Computed values

Compound, Space group, Case, Functional, Remark, Result
non-crystalline Si2N2O, -, "reaction Si-O + HF → Si-F + H-O of one molecule with one Si-O bond, at one 1.63 Å bond picked for a low transition state, with the attacked Si bonded to 3 O and 1 N, and the leaving O to 2 Si at an angle of 120° to the bond", r2SCAN on r2SCAN+rVV10 geometries, "barely checked against measurements; a learned potential made the glass; probably about 0.2 eV too low, to judge by coupled cluster on molecules; the attacked bond doesn't fully break", transition-state energy relative to the gas-phase molecule and pristine glass 0.21 eV; ETS − E(lowest state of the molecule beside the bond) 0.62 eV
heterobilayer with HfSe2 on top of polar CuInP2Se6, -, "√3×√3 on 1×1 cells, rotated by 30°, the polar layer strained to fit, as the polar layer's dipole switches from away from HfSe2 to toward it", HSE06-D3(BJ) on r2SCAN+rVV10 geometries, not checked against measurements, change in electrostatic potential discontinuity (vacuum above the slab minus vacuum below it) 0.711 V
CH3CH2CH3(a) → CH3CH2CH2(a) + H(a) on the Mo(110) facet, -, -, RPBE//rev-vdW-DF2, "the reactant is unbound in this method, so this means little", "ETS − EIS, with the adsorbed reactant as initial state 1.03 eV"
"In-Ga-Zn oxide (amorphous, 1:4:1 metal atomic ratio)", -, "Ga atom (neighbours O at 1.84, 1.85, 1.98 and 2.28 Å; H at 1.60 Å; nearest metal Ga at 3.03 Å; 1.6 Å from the defect) at an O vacancy holding one H (charge +1; as H on metal; the missing O was bonded to 3 Ga; nearest metals Ga at 1.8 Å, Ga at 2.0 Å, Ga at 2.2 Å, Ga at 3.1 Å and Zn at 3.1 Å)", r2SCAN, such values missed their lab check; a learned potential made the glass, ⁷¹Ga QCC (C_Q) -21.8 MHz; EFG asymmetry parameter η 0.81
ZrO2, Pca21, interstitial Na, r2SCAN, -, "Q_Bader(Na), q = +1 0.81 e"
isolated system of one neutral arsenic atom and one neutral palladium atom, -, "lowest electronic state found, classical scattering by the repulsive part of the potential, by centre-of-mass energy", scalar-relativistic PBE0, not checked against measurements, transport cross section at 100 eV 4.39 Å²; transport cross section at 300 eV 2.88 Å²; transport cross section at 1000 eV 1.57 Å²; transport cross section at 3000 eV 0.832 Å²
"O at an interstitial site in low-density amorphous InGaZnO4, ρ = 5.24 g cm⁻³", -, "at a site where it rests at charge 0 as a peroxide ion, with O bonded to In at 2.14 Å, In at 2.15 Å, and O bonded to Zn at 2.04 Å, In at 2.28 Å", HSE06 (relaxed in HSE06), "a learned potential made the glass; not checked against measurements, and a related check on crystals missed; one site in one model; includes a lasting rearrangement of the glass", (2−/1−) double acceptor level below the conduction band 1.64 eV; (2−/0) transition level above the valence band 1.26 eV; (2−/1−) double acceptor level above the valence band 0.85 eV
Σ11 (441)/(-2-25)[1-10] asymmetric tilt grain boundary in diamond-cubic Si, -, -, HSE06, "from thin grains and few k-points, so it can be tenths of an eV off", calculated E_gap 1.17 eV; highest filled level measured from the bulk valence band maximum -0.03 eV; lowest unoccupied level with respect to the bulk conduction band bottom 0.01 eV
amorphous In-Ga-Zn oxide (In:Ga:Zn = 2:1:1), -, "O atom (bonded to 1 In, 1 Ga and 1 Zn; 2.71 Å from the defect) at an O vacancy holding two H (charge 0; as two H on metals; the missing O was bonded to 3 In and 1 Zn; nearest metals In at 2.0 Å, In at 2.2 Å, In at 2.3 Å, Zn at 3.1 Å and Ga at 3.6 Å)", LAK on r2SCAN geometries, such values missed their lab check; a learned potential made the glass, ¹⁷O C_Q 5.24 MHz
gas-phase dissociation CoCl2(NCMe) → CoCl2 + MeCN, -, NCMe: acetonitrile, r2SCAN-D4//ωB97X-D3(BJ), not checked against measurements, energy required to break the bond at T = 0 K 0.92 eV
single Mg-for-Al substitution 4.1 Å under the mixed Al–Co termination of CoAl(110), -, -, BEEF-vdW on rescaled rev-vdW-DF2 geometries, the same calculation in rev-vdW-DF2 missed its lab check on pure metals, "ΔE_sub (Mg from Mg(s), Al to Al(s)) 1.47 eV"
(2×1)-reconstructed Si0.5Ge0.5(100) with each dimer atom capped by a single H, -, "Zn atom (in C2H5Zn; bonded to C, and to Ge of the surface) of reacted ZnEt2 (split into C2H5Zn (on Ge) and C2H5 (on Si)), coverage 0.82 per nm²", PBEsol ΔSCF on r2SCAN+rVV10 geometries, not checked against measurements; one random arrangement of the alloy; other products may be lower, core-level Zn 2p3/2 binding-energy shift (relative to Zn bonded to 2 C in gaseous ZnEt2) -1.28 eV
gas-phase dissociation NiMe2 → NiMe + CH3, -, -, PBE0-D3(BJ)//ωB97X-D3(BJ), not checked against measurements; a ground state's spin is unsure, energy required to break the bond at T = 0 K 1.86 eV
gas-phase reaction O2 → 2 O, -, -, a collision-limit estimate on ωB97M(2)//PBE0-D3(BJ) with Lindemann falloff, not checked against measurements, decadic logarithm of the maximum rate coefficient in s⁻¹ at 300 °C in 100 Pa of N2 -38.4
Hf, "P6_3/mmc, No. 194", Co_i diffusion, optB86b-vdW on r2SCAN geometries, the same calculation in r2SCAN missed its lab check; a lower path may be missing, "highest transition-state energy, with the substitutional dopant as the zero of energy 0.59 eV"
1T'-TaTe2, -, "r2SCAN structure, axes b < c < a", PBEsol + Boltzmann transport with a constant relaxation time, "the same calculation in r2SCAN missed its lab check on Hall coefficients for a constant mean free path; without dispersion, so weakly bound layers or chains may lie too far apart; so anisotropic that a polycrystal's value can lie far from the mean", direction-averaged ordinary low-field Hall coefficient RH at 295 K (negative for electrons) -3.09 ×10⁻¹⁰ m³/C
Sr2PbGe2, Cmmm, "r2SCAN structure, axes a < c < b", r2SCAN + spin-orbit coupling, -, ⟨vF⟩ 7.49 ×10⁵ m/s
missing oxygen atom in amorphous In-Ga oxide with an In-to-Ga atomic ratio of 1:5, -, -, HISS + transition-state theory with r2SCAN prefactors, a learned potential made the glass; not checked against measurements, "SD over samples of the activation energy for defect diffusion (charge +2, 100–400 °C) 0.30 eV"
YF3(010) facet, -, "ligand transfer F* + Al(CH3)3 → CH3* + AlF(CH3)2, which hands CH3 to a top Y atom (originally bonded to 8 F), 1.66 nm² cell", HSE06-D3(BJ)//r2SCAN+rVV10, not checked against measurements, "ΔE_ads before reaction (negative if bound) -1.23 eV; reaction energy ΔE = E(separated products) − E(separated reactants) 0.77 eV; energy of reaction from the isolated reactants to the adsorbed products, without desorption -1.08 eV; desorption energy (E_des) of the gas-phase product 1.85 eV"
α-cristobalite SiO2(101) with 4.9 OCH3 per nm², -, "recoil ejection of H from the surface, kick along the outward normal to the H atom, which has 1 H-C bond to the surface and is outermost, 1.63 nm² cell at 0 K", RPBE on r2SCAN geometries, not checked against measurements, neutral H removal energy at frozen geometry 4.59 eV
Ti occupying an Al site at the coincidence-site-lattice Σ3 (112)[1-10] symmetric tilt boundary in L1_2 Al3Sc, -, one solute atom per 1.64 nm², r2SCAN, not checked against measurements; the host has moments that may be an artifact; the cut leaves faces that lie above the crystal's plain ones, "Δ(2γ_int) per solute atom in the Rice-Wang model, solute at its most stable site on either fracture surface (negative = embrittling) 0.38 eV; change in work of separation per unit area (solute at its most stable site on either fracture surface) 0.04 J m⁻²; segregation energy at the free surface for the solute in its preferred site on either fracture surface, zero at a substitutional site in bulk Al3Sc (negative = segregates) -0.87 eV"
β-Si3N4(0001) surface with 6.0 NH2 groups and 6.0 NH groups per nm², -, "etch step (*N)2SiF2 + MeOH(g) → (*N)SiF2(OCH3) + *NH (MeOH breaking the Si-N back bond; once the site has reacted with 1 HF; the site also has a dative bond to *NH2), 1.50 nm² cell", r2SCAN+rVV10, -, Si-O distance at the transition state (a bond that the reaction forms) 1.75 Å; N-H distance at the transition state (a bond that the reaction forms) 1.70 Å; scissile O–H bond length in the transition structure 1.06 Å; scissile Si–N bond length in the transition structure 3.00 Å; lower limit on the imaginary-mode frequency νi at the saddle point 444 cm⁻¹
second transition state of Ge-O bond rupture in the wet etching of GeO2 by aqueous HF2⁻ (cluster model Ge(OH)3-OGeH3), -, "3 further explicit waters, etchant at 1 mol/L, associative path; at this point: H transfer", ωB97M-V/SMD//B3LYP-D4, -, WBI of the Ge–O bond to the leaving group 0.51; partial charge on the central Ge from IAO population analysis 1.75 e; IAO charge q(O) of the leaving atom -0.86 e
"vacancy-compensated Gd-doped Hf0.25Zr0.75O2 (monoclinic, P21/c) with 12.5% Gd on cation sites and 3.12% vacancies on O sites", -, "stress-free, one quasi-random Zr21Hf7Gd4O62 cell", r2SCAN, not checked against measurements, shortest lattice parameter of the pseudocubic cell 5.195 Å; intermediate pseudocubic lattice constant 5.244 Å; longest cell edge in the pseudocubic setting 5.351 Å